First-principles data

crystal & space group & theory & result \\
\hline
Cr$_3$P$_2$ & Pnma & DFT-r2SCAN & average Bader volume of Cr 10.8 Å³; average Bader volume of P 18.3 Å³ \\
BiMnO$_3$ & C2/c & r2SCAN+U & average Bader volume of Bi 18.0 Å³; average Bader volume of Mn 7.9 Å³; average Bader volume of O 12.2 Å³ \\
SrScCu$_2$ & P4/mmm & DFT-r2SCAN & average Bader volume of Sr 20.6 Å³; average Bader volume of Sc 12.2 Å³; average Bader volume of Cu 26.0 Å³ \\
Rb2TlIrCl6 & Pmmn & r2SCAN+rVV10 & average Bader volume of Rb 30.8 Å³; average Bader volume of Tl 27.7 Å³; average Bader volume of Ir 14.8 Å³; average Bader volume of Cl 31.1 Å³ \\